Simulation summary

r2SCAN gives F2O4SeSr2 (C2/c) (600 K) a median mean free path of heat carriers of 3.0 nm, a median heat-carrier speed of 2.2 km s⁻¹ and a median relaxation time of heat-carrying phonons of 1.3 ps.
r²SCAN and r²SCAN+rVV10 gives Mg2TeSe (R3m) a high-frequency relative permittivity of 4.67, an ionic dielectric constant ε_ion of 2.41, a refractive index n of 2.16, a refractive index anisotropy (Δn) of 0.005, an optical reflectivity at photon energies below E_g of 0.135 and an α_e of 15.5 Å³ per formula unit.
r2SCAN predicts that Au3LaO12Sc4 (Im-3) has a one-dimensional r.m.s. amplitude of vibration of lanthanum atoms at 0 K of 0.033 Å, a one-dimensional r.m.s. amplitude of vibration of gold atoms at 0 K of 0.027 Å, a one-dimensional r.m.s. amplitude of vibration of scandium atoms at 0 K of 0.040 Å and a one-dimensional r.m.s. amplitude of vibration of oxygen atoms at 0 K of 0.053 Å.
r2SCAN predicts that Au3C2O8 (P21/c) has an average phonon frequency ⟨ω⟩ of 495 1/cm, a first-moment Debye temperature of 950 K, a widest phononic band gap of 303 1/cm, a zero-point vibrational energy of 92.1 meV/atom and a specific heat at constant volume at 298 K of 0.289 J g⁻¹ K⁻¹.
r²SCAN with spin–orbit coupling gives electrons in rhombohedral BaTiO3 (R3m) a Seebeck coefficient α for a doping density of 1e+18/cm³ at 600 K of -770 μV K⁻¹, a Seebeck coefficient α for a doping density of 1e+19/cm³ at 600 K of -572 μV K⁻¹, a Seebeck coefficient α for a doping density of 1e+20/cm³ at 600 K of -376 μV K⁻¹ and a Seebeck coefficient α for a doping density of 1e+21/cm³ at 600 K of -192 μV K⁻¹.
r²SCAN with spin–orbit coupling gives Ag8F6S (R-3) (remark: The undoped crystal's own electrons and holes change the coefficient by 10 μV/K or more up to 10¹⁸ per cm³ at 300 K, up to 10²⁰ at 600 K and up to 10²⁰ at 900 K, and the second set's often at heavier doping and lower temperature too. Those values, of which some even have their sign reversed, hang on the gap, and on giving electrons and holes the same relaxation time. r2SCAN usually makes a gap too narrow. HSE06 gives these bands a gap of 1.08 eV) an undoped conductivity σ along lattice vector a divided by scattering time τ at 300 K of 0.0075 ×10¹⁸ per Ω m s, an undoped conductivity σ along lattice vector a divided by scattering time τ at 600 K of 0.41 ×10¹⁸ per Ω m s, an undoped conductivity σ along lattice vector a divided by scattering time τ at 900 K of 1.8 ×10¹⁸ per Ω m s, a c-axis electrical conductivity per relaxation time σ/τ of the undoped material at 300 K of 0.0070 ×10¹⁸ per Ω m s, a c-axis electrical conductivity per relaxation time σ/τ of the undoped material at 600 K of 0.39 ×10¹⁸ per Ω m s and a c-axis electrical conductivity per relaxation time σ/τ of the undoped material at 900 K of 1.8 ×10¹⁸ per Ω m s.
r²SCAN with spin–orbit coupling predicts that conduction-band electrons in NASICON-type LTP (remark: The electrons are so heavy that they may hop rather than move in bands, which the calculation assumes) has a Seebeck coefficient α for a doping density of 1e+18/cm³ at 900 K of -862 μV K⁻¹, a Seebeck coefficient α for a doping density of 1e+19/cm³ at 900 K of -664 μV K⁻¹, a Seebeck coefficient α for a doping density of 1e+20/cm³ at 900 K of -466 μV K⁻¹ and a Seebeck coefficient α for a doping density of 1e+21/cm³ at 900 K of -269 μV K⁻¹.
r²SCAN with spin–orbit coupling gives holes in Sr3TeSe2 (P-3m1) a Seebeck coefficient α for a doping density of 1e+18/cm³ at 300 K of 435 μV K⁻¹, a Seebeck coefficient α for a doping density of 1e+19/cm³ at 300 K of 245 μV K⁻¹, a Seebeck coefficient α for a doping density of 1e+20/cm³ at 300 K of 96 μV K⁻¹ and a Seebeck coefficient α for a doping density of 1e+21/cm³ at 300 K of 31 μV K⁻¹.
r2SCAN predicts that double perovskite La2LiNbO6 has a Li a-axis RMS displacement at 298 K of 0.138 Å, an rms displacement of Li along the b axis at 298 K of 0.140 Å, an rms vibrational amplitude of lithium in the c direction at 298 K of 0.125 Å, a La a-axis RMS displacement at 298 K of 0.084 Å, an rms displacement of La along the b axis at 298 K of 0.084 Å and an rms vibrational amplitude of lanthanum in the c direction at 298 K of 0.080 Å.
r²SCAN+U and HSE06 predicts that Gd5Mo2O12 (P1) (remark: signs depend on the cell's orientation) has a piezoelectric polarisation per unit strain, e31 of 0.11 C/m², a piezoelectric polarisation per unit strain, e32 of 0.02 C/m², a piezoelectric polarisation per unit strain, e33 of -0.05 C/m², a piezoelectric polarisation per unit strain, e34 of 0.01 C/m², a piezoelectric polarisation per unit strain, e35 of 0.01 C/m² and a piezoelectric polarisation per unit strain, e36 of -0.01 C/m².
r2SCAN predicts that alpha-sodium metathioantimonite (300 K) has a phonon thermal conductivity in the a direction inside one 100 nm grain of 1.3 W/m-K, a grain-interior phonon thermal conductivity parallel to b at 100 nm grain size of 0.90 W/m-K and a single-grain lattice thermal conductivity κ_l (c axis, 100 nm grain) of 1.5 W/m-K.
r²SCAN with spin–orbit coupling gives conduction-band electrons in AgO4VZn (I-4) a (PF/τ)_max (300 K) of 5.1 ×10¹⁰ W/(m K² s), a (PF/τ)_max (600 K) of 15 ×10¹⁰ W/(m K² s) and a (PF/τ)_max (900 K) of 26 ×10¹⁰ W/(m K² s).
HSE06 gives BLiO3Sr (P21/c) a high-frequency relative permittivity of 2.72, a refractive index n of 1.65, a refractive index anisotropy (Δn) of 0.079, an optical reflectivity at photon energies below E_g of 0.060 and an α_e of 6.10 Å³ per formula unit.
r²SCAN+rVV10 predicts that MgGa2Se2S2 (R-3m) (at 600 K) has a median group speed of heat-carrying modes in the direction of poorest heat conduction of 1.7 km s⁻¹ and a median lifetime of heat-carrying phonons along the direction of lowest thermal conductivity of 49 ps.
r2SCAN predicts that pyrochlore LHO (Fd-3m) (300 K) has a median mean free path of heat carriers of 25 nm, a median heat-carrier speed of 3.1 km s⁻¹ and a median relaxation time of heat-carrying phonons of 6.0 ps.
HSE06 with spin–orbit coupling predicts that conduction-band electrons in F7SbZn (Imma) has a (PF/τ)_max (300 K) of 3.5 ×10¹⁰ W/(m K² s), a (PF/τ)_max (600 K) of 9.5 ×10¹⁰ W/(m K² s) and a (PF/τ)_max (900 K) of 17 ×10¹⁰ W/(m K² s).
r2SCAN predicts that BiO3Y3 (C2/m) has a one-dimensional r.m.s. amplitude of vibration of yttrium atoms at 298 K of 0.078 Å, a one-dimensional r.m.s. amplitude of vibration of bismuth atoms at 298 K of 0.084 Å and a one-dimensional r.m.s. amplitude of vibration of oxygen atoms at 298 K of 0.090 Å.
r2SCAN gives Al2GeO4F2 (Pnma) (at 600 K) a frequency ω at which the normalized cumulative κ_L of 100 nm grains reaches 50% of 113 1/cm and a frequency ω at which the normalized cumulative κ_L of 100 nm grains reaches 90% of 343 1/cm.
r²SCAN+rVV10 predicts that IO2Ta (Cmcm) has a one-dimensional r.m.s. amplitude of vibration of tantalum atoms at 0 K of 0.028 Å, a one-dimensional r.m.s. amplitude of vibration of oxygen atoms at 0 K of 0.057 Å and a one-dimensional r.m.s. amplitude of vibration of iodine atoms at 0 K of 0.040 Å.
r2SCAN predicts that La3CuO6 (P2/m) has a high-frequency relative permittivity of 5.31, an ionic dielectric constant ε_ion of 13.1, a refractive index n of 2.30, a refractive index anisotropy (Δn) of 0.377, an optical reflectivity at photon energies below E_g of 0.156 and an α_e of 20.9 Å³ per formula unit.
r²SCAN+rVV10 predicts that gamma-indium(II) selenide (600 K) has a lattice thermal conductivity of 3.5 W/m-K, a κ_L (isotopically pure) of 3.6 W/m-K, a κ_L at 100 nm grain size of 2.4 W/m-K, a lattice heat diffusivity of 2.6 mm²/s, an isochoric heat capacity per unit volume of 1.39 MJ/(m³ K) and a specific-heat-weighted anharmonic phonon linewidth in percent of frequency of 2.3.
HSE06 with spin–orbit coupling predicts that conduction-band electrons in O9Sr3W2 (R-3c) (remark: The electrons are so heavy that they may hop rather than move in bands, which the calculation assumes) has a Seebeck coefficient α for a doping density of 1e+18/cm³ at 900 K of -820 μV K⁻¹, a Seebeck coefficient α for a doping density of 1e+19/cm³ at 900 K of -622 μV K⁻¹, a Seebeck coefficient α for a doping density of 1e+20/cm³ at 900 K of -423 μV K⁻¹ and a Seebeck coefficient α for a doping density of 1e+21/cm³ at 900 K of -224 μV K⁻¹.
r2SCAN predicts that rubidium cyanamide (C2/m) has a highest lattice vibrational frequency of 2077 1/cm, a maximum longitudinal phonon frequency at the Gamma point of 2077 1/cm, an average phonon frequency ⟨ω⟩ of 394 1/cm, a first-moment Debye temperature of 756 K, a widest phononic band gap of 715 1/cm and a zero-point vibrational energy of 73.3 meV/atom.
r2SCAN gives ordered In0.5Al0.5P (P-4m2) an α_V/3 at 300 K of 4.3 ×10⁻⁶ K⁻¹, a mean coefficient of linear thermal expansion from 300 to 1000 K of 5.1 ×10⁻⁶ K⁻¹, a coefficient of thermal expansion at 300 K in the full quasiharmonic approximation of 4.3 ×10⁻⁶ K⁻¹, a mode-averaged Grüneisen parameter ⟨γ⟩ at T = 300 K of 0.64, a thermal pressure slope α_V·K_T at 300 K of 0.99 MPa/K and a zero-point volume expansion of 0.45 % of volume.